Formula	Method	Calculated electronic band gap [eV]	measured
PbCl2-type CdF2	hybrid DFT (HSE06)	5.13	CdF2 (Fm-3m): band gap 8.0 eV (approximate value)